Calculated properties

We ran DFT (r2SCAN) on La5MgRe3O16 (P-1) and found that its C<sub>11</sub> is 244 GPa, its C<sub>12</sub> is 115 GPa, its C<sub>13</sub> is 111 GPa, its C<sub>22</sub> is 240 GPa, its C<sub>23</sub> is 114 GPa and its C<sub>33</sub> is 195 GPa.

We ran DFT (r2SCAN) on orthorhombic MgCuIn<sub>2</sub> (Cmcm) and found that its C<sub>11</sub> is 101 GPa, its C<sub>12</sub> is 37.9 GPa, its C<sub>13</sub> is 54.9 GPa, its C<sub>22</sub> is 119 GPa, its C<sub>23</sub> is 48.8 GPa and its C<sub>33</sub> is 98.0 GPa.